Calculations on the O atom (of those within 4 Å) whose 1s level changes most at interstitial H (charge -1) in amorphous InGaZnO4 of low density (5.24 g/cm³) with LAK ΔSCF on r²SCAN geometries (remark: not checked against measurements; a learned potential made the glass; some sites aren't minima in HSE06; some sites include a lasting rearrangement of the glass; most sites probably have a lower form) yield a 1σ spread of the O 1s core-level binding-energy shift over 32 sites of 0.45 eV.